When the (010) surface of VWAsP (Pmn21) (17.1 Å film) is calculated with PBEsol, the WF is 4.82 eV.
When Pt7Pd2(0001) (P-31m) (20.3 Å thick layer) is calculated with HSE06, the WF is 5.85 eV.
We ran MGGAC on a free-standing 2D crystal of PbFAt (P4/nmm) (1 monolayer) and found that its valence band maximum below the vacuum level is 6.50 eV.
When Cs2CeI6(111) (Fm-3m) (6.8 Å thick layer) is calculated with r2SCAN, the calculated direct band gap is 1.076 eV.